| Crystal | Space group | Method | Remark | Phonon-limited resistivity at 673 K (along a) [μΩ cm] | Phonon-limited resistivity at 673 K (along c) [μΩ cm] | Phonon-limited resistivity at 673 K (averaged over directions) [μΩ cm] |
|---|---|---|---|---|---|---|
| trigonal Ni₂In₃ | P3̄m1 | r²SCAN+SOC + Boltzmann transport | the same calculation in r2SCAN missed its lab check | 15.1 | 22.5 | 17.0 |